compound  space group  method  calculated lowest direct bandgap [eV]
orthorhombic C$_{2}$Cl$_{4}$N$_{3}$As  Cmcm, orthorhombic  HSE06+D3(BJ)  4.228